Computed values

formula, system, functional, remark, "log10 of the reactive sticking coefficient at 300 °C, neglecting site blocking by the layer"
reaction RuCp2* → Ru(cyclo[CCHCHCHCH])(Cp)* + H* on Ru(0001) precovered with 1.3 (Cp) per nm², surface cell area 1.59 nm², harmonic transition-state theory on optB88-vdW//rev-vdW-DF2, "the same calculation in rev-vdW-DF2 missed its lab check on clean surfaces' barriers; any barrier to entering the layer is left out; may be too fast, as any rise to the separated fragments isn't counted", 0.0
the reaction MoBr4* → MoBr3* + Br* on Mo(110) precovered with 8.0 N per nm², 1.12 nm² cell, harmonic transition-state theory on RPBE//rev-vdW-DF2, "the saddle has no imaginary mode on a rigid slab; the layer rearranges into a higher form than its reference, and a lower one may exist", -2.6